Ba2AgP in Fm-3m by DFT-HSE06 -> formation enthalpy -0.71 eV atom⁻¹